Computed values

Q: What does PBEsol give for a neutral V_{Al} center (site 3 of 3) in Al3In4P5Sb2 [Cm] (42 atoms/cell) (remark: doubtful)?
A: The net spin magnetic moment per cell is 0.179 μB and the max. atomic spin moment ms is 0.016 μB.

Task: estimate the r2SCAN+D3(BJ) result for In2Sb2Te5S [Cm].
Answer: ΔEf -0.30 eV per atom

Task: estimate the r2SCAN+rVV10 result for a Li_{Ti} center (15-fold site) in hexagonal pentatitanium trisilicide (1 in every 20 substituted).
Answer: electronic DOS in a window of about ±0.4 eV centered on the Fermi energy 0.620 states/eV per atom

Task: estimate the PBEsol+DMFT result for Fe3Y2Si [P63/mmc].
Answer: calculated electronic band gap 0.00 eV

Task: estimate the r²SCAN result for ScInZnSe3 [P21/m].
Answer: minimum interatomic distance 2.420 Å

Task: estimate the PET-OMat-S (machine-learned potential) result for a Ca_{Sr} center in Cu4PtSr [P-6m2] (1 in every 6 substituted).
Answer: ΔE_sub -0.30 eV

Task: estimate the r²SCAN result for a neutral V_{Ge} center (10-fold site) in Ti5Ge3 [Fmmm] (32 atoms/cell).
Answer: mean outward displacement of first-shell atoms from the defect site 0.048 Å and largest atomic shift in the host crystal 0.092 Å

Q: What does LDA give for a Hf_{Zr} center in a sheet of ZrSe2I2 (with 16.7% hafnium)?
A: The valence band maximum below the vacuum level is 5.98 eV.

Task: estimate the r²SCAN result for a Zn4Rh2GeSi(11-20) slab [P-6m2] (thickness t = 6.1 Å) (remark: doubtful: the cells may differ in a second way, such as a distortion that only some of them made, so their differences needn't come from the stated change).
Answer: electronic DOS in a window of about ±0.2 eV centered on the Fermi energy 0.434 states/eV per atom

Q: What does rVV10 give for the (110) surface of Y3PdCu2 [P4/mmm] (7.3 Å film) (remark: doubtful: it includes the strain energy of another functional's geometry)?
A: The surface formation energy is 1.22 J/m².

Task: estimate the r²SCAN result for ULi2N2 [P-3m1].
Answer: electronic DOS in a window of about ±0.2 eV centered on the Fermi energy 0.248 states/eV per atom, spin polarisation near the Fermi level 99.12 % and max. atomic spin moment ms 1.938 μB

Q: What does GAM give for MgZnSe2 [Pna21] (remark: doubtful: it includes the strain energy of another functional's geometry)?
A: The ΔEf is -0.66 eV per atom.

Task: estimate the r²SCAN result for a neutral Al vacancy (next to 6 Al, 2 Cu and 4 Mo) in Mo4NiCuAl10 [Pmmm] (32-atom cell).
Answer: mean outward displacement of first-shell atoms from the defect site -0.047 Å and largest atomic shift in the host crystal 0.154 Å

Q: What does PBEsol give for the (110) surface of Ca3Mg2Al [P4/mmm] (8.1 Å film)?
A: The surface formation energy is 0.71 J/m².

Q: What does r²SCAN give for Ba substituting for Sr in Sr2CuO3 [Immm] (1 in 10)?
A: The ΔE_sub is 0.58 eV.

Q: What does vdW-DF2 give for a neutral Pt_{Rh} center (4-fold site) in PtRh3La2P4 [C222] (30 atoms/cell)?
A: The electronic DOS in a window of about ±0.4 eV centered on the Fermi energy is 0.473 states/eV per atom.

Task: estimate the vdW-DF2 result for PtPdNi2Si2 [P4mm].
Answer: average volume per atom 14.0 A^3/atom

Task: estimate the r²SCAN result for a neutral V_{Sb} center in a sheet of TiSbSe4 (36 atoms/cell).
Answer: electronic DOS in a window of about ±0.4 eV centered on the Fermi energy 0.208 states/eV per atom

Task: estimate the r²SCAN result for a Pt_{Pd} center (site 2 of 3) in Sn3GaPd4Y2 [C222] (1 in every 12 substituted).
Answer: ΔE_sub -0.16 eV

Q: What does TM give for the (100) surface of SrZn2Al2 [I4/mmm] (8.4 Å film) (remark: doubtful)?
A: The electronic DOS in a window of about ±0.2 eV centered on the Fermi energy is 0.480 states/eV per atom.

Task: estimate the HSEsol+SOC result for the (11-20) surface of MgScAu2Si2 [P-6m2] (4.2 Å film) (remark: doubtful: it includes the strain energy of another functional's geometry).
Answer: surface formation energy 1.54 J/m²

Task: estimate the MACE-MPA-0+D3(BJ) (machine-learned potential) result for Pd4K5Rb3S4Se4 [P1].
Answer: isotropic aggregate VS 1.882 km/s and Debye temperature from elastic constants 211.6 K

Q: What does HSE06 give for an Al_{Si} center (site 3 of 3) in Ir3MnLa2Si4 [C222] (1 in every 12 substituted)?
A: The electronic DOS in a window of about ±0.4 eV centered on the Fermi energy is 0.465 states/eV per atom, the spin polarisation near the Fermi level is 2.67 %, the net spin magnetic moment per cell is 11.73 μB and the max. atomic spin moment ms is 4.090 μB.

Task: estimate the r²SCAN result for Sr2Ba2LiB3N6 [Fmmm].
Answer: average volume per atom 15.9 A^3/atom

Q: What does PET-MAD-S 1.6 (machine-learned potential) give for ZnHgSe2 [Cm]?
A: The average volume per atom is 26.0 A^3/atom.

Q: What does PBEsol give for a neutral Zr vacancy (site 3 of 3) in HfZr3Sb2As2 [P3m1] (32-atom cell)?
A: The electronic DOS in a window of about ±0.4 eV centered on the Fermi energy is 0.449 states/eV per atom.

Task: estimate the r²SCAN result for OsGe [P213].
Answer: ΔEf 0.10 eV per atom

Q: What does PBEsol+SOC give for a Ru2GdB2(010) slab [Fddd] (thickness t = 6.7 Å)?
A: The calculated electronic band gap is 0.00 eV.

Q: What does GAM give for a neutral V_{Ir} center in IrB3 [P-6m2] (72 atoms/cell)?
A: The electronic DOS in a window of about ±0.4 eV centered on the Fermi energy is 0.388 states/eV per atom.

Q: What does PBEsol give for a Cu2LiKBr4(001) slab [I222] (thickness t = 8.3 Å)?
A: The valence band maximum below the vacuum level is 5.43 eV.

Task: estimate the HSE06 result for Zr6C3N2 [C2/m] (remark: doubtful: it includes the strain energy of another functional's geometry).
Answer: ΔEf -1.35 eV per atom

Q: What does HSE06 give for a Cu4BaP2(10-11) slab [R-3m] (thickness t = 3.4 Å)?
A: The electronic DOS in a window of about ±0.2 eV centered on the Fermi energy is 0.253 states/eV per atom.